According to DFT-PBEsol, MoV<sub>2</sub>W in Fm-3m, #225 (remark: without LO-TO splitting) has a highest optical phonon frequency at Γ of 295 cm-1.

According to DFT-PBEsol, BaOSeZn in P3m1, #156 (at the lattice parameters of BaZnOTe) (remark: without LO-TO splitting) has a highest optical phonon frequency at Γ of 491 cm-1.

At the MACE-MPA-0 (machine-learned potential) level, KLuO<sub>2</sub> in P6<sub>3</sub>/mmc, #194 (remark: without LO-TO splitting) shows a highest optical phonon frequency at Γ of 518 cm-1.

According to DFT-HSE06, L12 AuNi<sub>3</sub> (at the lattice parameters of AuCu<sub>3</sub>) (remark: without LO-TO splitting) has a highest optical phonon frequency at Γ of 220 cm-1.